Computed values

Ge2 Si1 Sn1 (space group Pmm2, No. 25) (-1% biaxial strain in the (010) plane) was studied in PET-OMAD-S (machine-learned potential), where its energy relative to the unstrained cell equals 1.953 meV/atom and its mean in-plane stress, positive in tension equals -1.239 GPa. An ultrathin sheet of Pt1 Se2 Te2 Zr1 (-1.5% biaxial strain in its plane) was studied in GGA-PBEsol, where its energy relative to the unstrained cell equals 4.664 meV/atom and its mean in-plane stress, positive in tension equals -1.229 N/m. Within PET-OMat-S (machine-learned potential), Al3 Pt1 Ru4 Ti2 (space group R3m, No. 160) (+1.5% uniaxial strain along [0001]) is found to have an energy relative to the unstrained cell of 2.412 meV/atom and a uniaxial stress, positive in tension of 3.618 GPa. Within GGA-PBEsol, Be2 S3 Se2 Zn3 (space group R3m, No. 160) (-0.75% biaxial strain in the (0001) plane) is found to have an energy relative to the unstrained cell of 1.165 meV/atom and a mean in-plane stress, positive in tension of -1.231 GPa. Within r2SCAN meta-GGA, Ba1 O6 Sr1 Ti2 (space group P4/mmm, No. 123) (-1.2% uniaxial strain along [100]) is found to have an energy relative to the unstrained cell of 1.713 meV/atom and a uniaxial stress, positive in tension of -3.724 GPa. rock-salt PbTe (space group Fm-3m, No. 225) (+1% biaxial strain in the (001) plane) was studied in GGA-PBEsol, where its energy relative to the unstrained cell equals 2.577 meV/atom and its mean in-plane stress, positive in tension equals 1.214 GPa. Ag2 Co1 Cu1 (space group Ama2, No. 40) (+1% uniaxial strain along [010]) was studied in SevenNet-l3i5 (machine-learned potential), where its energy relative to the unstrained cell equals 0.247 meV/atom and its uniaxial stress, positive in tension equals 0.532 GPa. Within PET-MAD-S 1.6 (machine-learned potential), Nb1 O2 (space group I41/amd, No. 141) (+0.5% uniaxial strain along [110]) is found to have an energy relative to the unstrained cell of 0.207 meV/atom and a uniaxial stress, positive in tension of 1.106 GPa. Within WC, Ge1 Hg1 O3 (space group R32, No. 155) (-1% biaxial strain in the (0001) plane) is found to have an energy relative to the unstrained cell of 2.854 meV/atom and a mean in-plane stress, positive in tension of -3.917 GPa. Ge1 Si9 (space group R3m, No. 160) (-0.8% uniaxial strain along [0001]) was studied in Tersoff (force field), where its energy relative to the unstrained cell equals 0.652 meV/atom and its uniaxial stress, positive in tension equals -1.312 GPa. Within Stillinger-Weber (force field), Cd5SSe2Te2 (space group R3m) (-3% biaxial strain in the (0001) plane) is found to have an energy relative to the unstrained cell of 16.05 meV/atom and a mean in-plane stress, positive in tension of -3.024 GPa. Al1 Ga3 O6 (space group Cm, No. 8) (-0.5% biaxial strain in the (001) plane) was studied in GFN1-xTB (tight binding), where its energy relative to the unstrained cell equals 0.439 meV/atom and its mean in-plane stress, positive in tension equals -1.296 GPa. Within SevenNet-0 (machine-learned potential), Al1 As1 In3 P3 (space group Aem2, No. 39) (-0.5% uniaxial strain along [010]) is found to have an energy relative to the unstrained cell of 0.144 meV/atom and a uniaxial stress, positive in tension of -0.365 GPa. Within PET-OMat-S (machine-learned potential), Bi1 Li1 O6 Sn1 Ti1 (space group R3, No. 146) (+1.5% uniaxial strain along [11-20]) is found to have an energy relative to the unstrained cell of -0.045 meV/atom and a uniaxial stress, positive in tension of 0.070 GPa. Within GGA-PBEsol, O5 Y2 Zr1 (space group Pnma, No. 62) (+1% uniaxial strain along [001]) is found to have an energy relative to the unstrained cell of 0.586 meV/atom and a uniaxial stress, positive in tension of 1.533 GPa. As2 Pd2 Sr1 (space group I4/mmm, No. 139) (+1% biaxial strain in the (001) plane) was studied in PET-OMat-S (machine-learned potential), where its energy relative to the unstrained cell equals 1.290 meV/atom and its mean in-plane stress, positive in tension equals 0.996 GPa. Cd3 Pt3 Sn2 (space group Pm, No. 6) (+1% uniaxial strain along [001]) was studied in PET-OMAD-S (machine-learned potential), where its energy relative to the unstrained cell equals 0.131 meV/atom and its uniaxial stress, positive in tension equals 0.165 GPa. Within GFN1-xTB (tight binding), Mo2 S5 Se3 W2 (space group P3m1, No. 156) (+3% biaxial strain in the (0001) plane, other dimensions held) (remark: doubtful: it relaxed to a cell whose proportions differ from the given one's by over 8%) is found to have an energy relative to the unstrained cell of 19.00 meV/atom and a mean in-plane stress, positive in tension of 5.350 GPa. Within GGA-PBE, Ga3 Rb1 (space group I-4m2, No. 119) (-1.2% biaxial strain in the (100) plane) is found to have an energy relative to the unstrained cell of 1.433 meV/atom and a mean in-plane stress, positive in tension of -0.695 GPa. La1 O3 Y1 (space group P3m1, No. 156) (-1.2% biaxial strain in the (11-20) plane) was studied in CHGNet 0.3.0+D3(BJ) (machine-learned potential), where its energy relative to the unstrained cell equals 1.554 meV/atom and its mean in-plane stress, positive in tension equals -1.449 GPa. Within MACE-MPA-0 (machine-learned potential), Co1 Mn1 Ni1 (space group P3m1, No. 156) (-1.5% biaxial strain in the (0001) plane) is found to have an energy relative to the unstrained cell of 5.409 meV/atom and a mean in-plane stress, positive in tension of -5.657 GPa. A sheet of Cd2AsBr (+1.6% uniaxial strain in its plane, at right angles to a shortest lattice vector) was studied in PET-OMat-S (machine-learned potential), where its energy relative to the unstrained cell equals 0.951 meV/atom and its uniaxial stress, positive in tension equals 0.437 N/m. Cu3 Ni2 (space group C2/m, No. 12) (+1% biaxial strain in the (001) plane) was studied in EAM (force field), where its energy relative to the unstrained cell equals 1.477 meV/atom and its mean in-plane stress, positive in tension equals 1.989 GPa. As2 Ga2 In2 P1 Sb1 (space group Pmm2, No. 25) (-1.6% uniaxial strain along [001]) was studied in PET-OMat-S (machine-learned potential), where its energy relative to the unstrained cell equals 1.123 meV/atom and its uniaxial stress, positive in tension equals -0.805 GPa. Within GGA-PBEsol, Rb2InCuCl6 (space group Fm-3m) (+2.4% biaxial strain in the (001) plane) is found to have an energy relative to the unstrained cell of 0.680 meV/atom and a mean in-plane stress, positive in tension of 0.397 GPa. Within Tersoff (force field), SiGe7 (space group Amm2) (+2% uniaxial strain along [010], other dimensions held) is found to have an energy relative to the unstrained cell of 4.408 meV/atom and a uniaxial stress, positive in tension of 3.122 GPa. Within rigid-ion Morse (force field), Ba2 O6 Sn1 Ti1 (space group Pmm2, No. 25) (+1% biaxial strain in the (001) plane) (remark: doubtful) is found to have an energy relative to the unstrained cell of 2.137 meV/atom and a mean in-plane stress, positive in tension of 2.498 GPa. Within PET-OMat-S (machine-learned potential), Ge1 Si3 Ta1 Ti1 (space group C222, No. 21) (-1.5% biaxial strain in the (010) plane) is found to have an energy relative to the unstrained cell of 8.681 meV/atom and a mean in-plane stress, positive in tension of -6.401 GPa. Ge5 Sn3 (space group Pm, No. 6) (+3% shear strain between [100] and [010]) was studied in GGA-PBEsol, where its energy relative to the unstrained cell equals 2.326 meV/atom and its shear stress equals 0.988 GPa. Au1 Pb4 Rh1 (space group I422, No. 97) (+2% biaxial strain in the (001) plane) was studied in PET-OMat-S (machine-learned potential), where its energy relative to the unstrained cell equals 4.891 meV/atom and its mean in-plane stress, positive in tension equals 1.551 GPa. Pb1 Sn1 (space group R-3m, No. 166) (+3% biaxial strain in the (10-10) plane, other dimensions held) was studied in MACE-MPA-0 (machine-learned potential), where its energy relative to the unstrained cell equals 14.67 meV/atom and its mean in-plane stress, positive in tension equals 2.439 GPa. Mo4Te7S (space group Cm) (-3% biaxial strain in the (001) plane) was studied in rev-vdW-DF2 (remark: doubtful), where its energy relative to the unstrained cell equals 15.38 meV/atom.